First-principles data

[r2SCAN meta-GGA] α-titanium silicon carbide, dilute limit of Hf doping (remark: it replaces Ti): ΔH_sol at saturation = 0.39 eV, solute-induced volume change = 4.3 Å³ per solute atom
[r2SCAN meta-GGA] MgxMn1−xCuSb (x = 0.25) [F-43m], random-alloy phase: volume = 19 Å^3/atom
[r²SCAN+rVV10 with HSE06 band edges] antifluorite potassium hexachloroplatinate, missing K atom, assuming phase equilibrium with the bulk decomposition products (remark: further charges may be stable): charge-state 0 formation energy (E_F at the VB maximum) = 2.55 eV, charge-state -1 formation energy (E_F at the VB maximum) = 3.44 eV
[HSE06 hybrid DFT] ferroelectric orthorhombic hafnium oxide, Ta atom occupying a Hf lattice site complexed with a Sr atom occupying a Hf lattice site (remark: some electrons of Sr_Hf–Ta_Hf(-4) may be the host's own; some electrons of Sr_Hf–Ta_Hf(-5) may be the host's own; Sr_Hf–Ta_Hf(-5) may not be converged): transition level ε(4-/5-) measured from the VBM = 5.70 eV, transition level ε(4-/5-) measured down from the CBM = 0.38 eV